Computed values

r2SCAN+rVV10 gives a Si dangling bond (backed by three Si, a centre of the Pb family) near the interface of SiO2 on biaxially strained Si0.75Ge0.25(110) (in-plane lattice constant of Si) (0.9 Å into the Si0.75Ge0.25 from interface 1, total charge 0, reaction: Si-H + H2O → Si-OH + H2) (remark: one path at one site in one model; not checked against measurements) an initial-state energy E_IS referenced to the isolated neutral passivated dangling bond and H2O(g) of -0.43 eV, a ΔE_TS relative to a lone neutral passivated DB and H2O gas of 1.09 eV and a relative energy of the final state (zero = neutral passivated site alone + H2O gas) of -0.79 eV. HISS gives a Ga dangling-bond centre with two As and one O neighbours near the interface of Al2O3 and cation-terminated In0.5Ga0.5As(001) (0.5 Å into the In0.5Ga0.5As from interface 1, the upper cation-terminated (001) face of In0.5Ga0.5As against Al2O3, total charge 0, reaction: Ga-H + H2O → Ga-OH + H2) (remark: one path at one site in one model; not checked against measurements) an initial-state energy E_IS referenced to the isolated neutral passivated dangling bond and H2O(g) of -0.19 eV and a ΔE_TS relative to a lone neutral passivated DB and H2O gas of 1.03 eV. r2SCAN+rVV10 predicts that a N3≡Ga• dangling bond near the SiO2/Al0.25Ga0.75N polar-face interfaces (0.6 Å into the Al0.25Ga0.75N from interface 1, the metal face, (0001), of Al0.25Ga0.75N against SiO2, total charge 0, reaction: among the atoms of Ga-Cl + H2O, a step that breaks Al-Cl and forms Al-O) (remark: one path at one site in one model; may include a change elsewhere in the stack; the reactants have a lower arrangement; not checked against measurements) has an initial-state energy E_IS referenced to the isolated neutral passivated dangling bond and H2O(g) of -0.28 eV.